PET-OMat-S (machine-learned potential) gives RuCoSi2 (P2_1) (remark: without LO-TO splitting) a highest zone-center phonon frequency of 443 cm⁻¹. MACE-MPA-0+D3(BJ) (machine-learned potential) predicts that LaSbO4 (Pbcn) (remark: without LO-TO splitting) has a highest zone-center phonon frequency of 686 cm⁻¹.